Calculated properties

marcasite-type RuTe2, absolute temperature 600 K by r2SCAN meta-GGA → median mean free path (MFP) of heat-conducting phonons 34 nm, median group velocity vg of the heat carriers 2.4 km/s, thermal-conductivity-weighted median phonon lifetime 14 ps
Ca2Cu2HfS5 (#12), absolute temperature 300 K by r2SCAN meta-GGA → median mean free path (MFP) of heat-conducting phonons 15 nm, median group velocity vg of the heat carriers 2.3 km/s, thermal-conductivity-weighted median phonon lifetime 6.4 ps